DFT results

Crystal  System  Theory  Remark  BM shift (undoped host, RBA, same hole density p) [eV]  Rigid-band optical mass of the undoped host at the same hole density [m₀]  Unscreened plasma energy of the undoped host in the rigid-band approximation at the same hole concentration [eV]
InP (F-43m) with 6.25% of the In atoms replaced by Hg (1.2×10²¹ cm⁻³)  periodically arranged neutral impurities, cell dimensions from r2SCAN+rVV10 for the undoped crystal, no spin-orbit interaction  LAK on r2SCAN geometries  the same calculation in HSE06 missed its lab check  0.461  0.575  1.71